Computed values

## Ca₅Mg₃C₁₆ (space group Fmmm)
vdW-DF results
remark: doubtful: it includes the strain energy of another functional's geometry
energy of mixing from MgC2 and CaC2 in the P42/mnm structure: 9.071 meV/atom